Computed values

When Pb$_{2}$Cd$_{3}$S$_{4}$Se in R3m is calculated with PBEsol, the hole effective mass (harmonic mean over directions) is 0.387 m_0.
We ran r2SCAN on Zn$_{4}$SeTe$_{2}$S in Cm (+0.8% uniaxial strain along [001]) and found that its hole effective mass (harmonic mean over directions) is 0.323 m_0, its energy difference ΔE with respect to the unstrained lattice is 0.318 meV atom⁻¹ and its uniaxial normal stress (compression negative) is 0.591 GPa.
We ran PBEsol+D3(BJ) on Sn3S2Se4 in P3m1 and found that its hole effective mass (harmonic mean over directions) is 0.587 m_0.
When Ga4Se3S in P63mc is calculated with rev-vdW-DF2, the hole effective mass (harmonic mean over directions) is 0.245 m_0.
When Cs$_{2}$SH$_{2}$Br$_{4}$ in I4/mmm is calculated with HSE06 (remark: doubtful: two programs disagree under PBEsol), the hole effective mass (harmonic mean over directions) is 2.971 m_0.
When C$_{8}$H$_{6}$N$_{2}$S$_{6}$ in P2$_{1}$/c (at 2 GPa) is calculated with LDA, the hole effective mass (harmonic mean over directions) is 0.914 m_0.
When Na$_{2}$Li$_{2}$SrP$_{2}$ in R$\bar{3}$m is calculated with LDA, the hole effective mass (harmonic mean over directions) is 0.414 m_0.
When Mg$_{2}$PbSnSe$_{4}$ in P2/m is calculated with PBEsol, the hole effective mass (harmonic mean over directions) is 0.224 m_0.
We ran r2SCAN on MgMnO$_{2}$ in P2$_{1}$/m (remark: doubtful) and found that its hole effective mass (harmonic mean over directions) is 4.498 m_0.
When magnesium orthogermanate in Fd$\bar{3}$m is calculated with r2SCAN (remark: doubtful), the hole effective mass (harmonic mean over directions) is 0.953 m_0.
When C$_{28}$H$_{12}$F$_{4}$N$_{4}$O$_{2}$S$_{2}$ in P$\bar{1}$ (at 2 GPa) is calculated with HSE06+D3 (remark: doubtful), the hole effective mass (harmonic mean over directions) is 1.361 m_0.
We ran r2SCAN on copper metavanadate in P$\bar{1}$ (+2% uniaxial strain along [001]) (remark: doubtful) and found that its hole effective mass (harmonic mean over directions) is 3.706 m_0.
We ran GLLB-SC on MgHCl in P6$_{3}$/mmc (+0.75% biaxial strain in the (11-20) plane) and found that its hole effective mass (harmonic mean over directions) is 1.066 m_0.
When SiH3F in P21/c is calculated with r2SCAN+D3(BJ) (remark: doubtful), the hole effective mass (harmonic mean over directions) is 2.429 m_0.
We ran r2SCAN on Rb$_{2}$K$_{2}$CdBi$_{2}$ in R$\bar{3}$m (+1% biaxial strain in the (10-10) plane) (remark: doubtful) and found that its hole effective mass (harmonic mean over directions) is 1.313 m_0.
We ran AK13 on akimotoite (magnesium metasilicate) in R$\bar{3}$ (-1.5% uniaxial strain along [1-100]) (remark: doubtful) and found that its hole effective mass (harmonic mean over directions) is 2.788 m_0.
When boron antimonide in P4$_{2}$/mnm is calculated with PBEsol, the hole effective mass (harmonic mean over directions) is 0.285 m_0.
We ran PBEsol+D3(BJ) on Cs$_{3}$NaSe$_{4}$ in Immm (on the lattice of Cs3NaTe4) and found that its hole effective mass (harmonic mean over directions) is 1.415 m_0.
When LiAgIn$_{2}$Se$_{4}$ in I$\bar{4}$ (+2% biaxial strain in the (100) plane, other dimensions held) is calculated with AM05, the hole effective mass (harmonic mean over directions) is 0.346 m_0.
We ran PBEsol+D3(BJ) on Sr$_{2}$SeI$_{2}$ in R$\bar{3}$m and found that its hole effective mass (harmonic mean over directions) is 0.504 m_0, its isotropic shear modulus μ (Hill approximation) is 13.07 GPa, its E$_{Hill}$ is 33.13 GPa, its elastic constant C$_{11}$ is 46.02 GPa and its elastic constant C$_{12}$ is 12.72 GPa.
We ran LDA on Ca2AuO2Cl in R-3m (-2% biaxial strain in the (0001) plane) and found that its hole effective mass (harmonic mean over directions) is 0.673 m_0, its energy difference ΔE with respect to the unstrained lattice is 6.152 meV atom⁻¹ and its ⟨σ$_{∥}$⟩ (tension positive) is -2.833 GPa.
When silver gallium oxide in P3m1 is calculated with PBEsol, the hole effective mass (harmonic mean over directions) is 2.704 m_0.
We ran HLE17 on Ca$_{2}$Cu$_{2}$ZnO$_{2}$S$_{2}$ in I4/mmm (remark: doubtful) and found that its hole effective mass (harmonic mean over directions) is 1.086 m_0.
We ran PBEsol on Ag$_{2}$AlInSTe$_{3}$ in P1 and found that its hole effective mass (harmonic mean over directions) is 0.206 m_0.